Calculated properties

We ran r2SCAN on hexagonal GST-225 (space group P-3m1, trigonal) (+2% [11-20] uniaxial strain) and found that its calculated VBM–CBM gap is 0.2 eV. When unstrained Ge2Sb2Te5 (hexagonal, P-3m1) is measured, the optical gap is 0.5 eV.
We ran LDA on CdZnS2 (space group P3m1, trigonal) (+1% biaxial strain parallel to (0001), zero out-of-plane strain) and found that its calculated VBM–CBM gap is 1.2 eV.
We ran rev-vdW-DF2 on CuSn5O6 (space group P4mm, tetragonal) and found that its calculated VBM–CBM gap is 0.0 eV.
We ran r2SCAN on Pd6Ge2Si (space group P-6) (-1.2% biaxial strain in the (0001) plane) and found that its calculated VBM–CBM gap is 0.0 eV.
When an isolated sheet of Sb2Se3 (antimony(III) selenide) is calculated with HSE06, the calculated VBM–CBM gap is 0.9 eV.
We ran GW (G₀W₀@PBE) on TiSiC2 (space group P63mc) (-3% uniaxial strain along [0001]) and found that its calculated VBM–CBM gap is 1.7 eV.
We ran PBE0 on AgSbSeTe (space group P3m1) (remark: doubtful: the step to a band edge, which was taken from another method's bands, may not hold here) and found that its calculated VBM–CBM gap is 1.1 eV.
When YScN2 (space group P4/mmm, tetragonal) (-4.5% [100] uniaxial strain) is calculated with PBE, the calculated VBM–CBM gap is 0.0 eV.
We ran PBEsol+U on tetragonal BaTiO3 (space group P4mm) (+1% biaxial strain in the (001) plane) (remark: doubtful) and found that its calculated VBM–CBM gap is 2.0 eV. As measured, unstrained BaTiO3 (perovskite, P4mm) has a band gap of 3.3 eV (approximate).
When Ta2O5 (space group Cmmm) (+2% biaxial strain in the (100) plane) is calculated with GW (G₀W₀@PBE), the calculated VBM–CBM gap is 3.3 eV. In experiments on unstrained Ta2O5 (phase not stated), the band gap is 4.0 eV.
We ran PBEsol0 on In2PCl (space group P-6m2, hexagonal) and found that its calculated VBM–CBM gap is 1.7 eV.
We ran WC on 4H-carborundum (space group P63mc, hexagonal) and found that its calculated VBM–CBM gap is 2.1 eV. In experiments on it, the band gap is 3.2 eV (4H, 298 K).